First-principles data

At the r2SCAN+rVV10 level, BaHfSe3 (space group Pnma) (no spin) shows a formation energy per atom of -1.9 eV/atom.
According to r2SCAN+rVV10, MgTe9 (space group C2) has a cell volume per atom of 33 Å³ per atom.